Crystal & Symmetry & Theory & Remark & Result & expt. \\
\hline
CeWO4Cl & Pc & r2SCAN & in its own antiferromagnetic order & net magnetic moment 0.00 μB per atom & - \\
lacunar spinel GaNb$_4$S$_8$ & - & r²SCAN0 & - & formation energy -1.28 eV per atom & - \\
LiAlSi2O6 & C2/c & BEEF-vdW & - & elastic constant C33 255 GPa; elastic constant C44 95.9 GPa; elastic constant C66 60.9 GPa & - \\
tetragonal LaOCl & P4/nmm & PBE & - & formation energy -3.17 eV per atom & formation enthalpy -243.8 kcal/mol (298 K) \\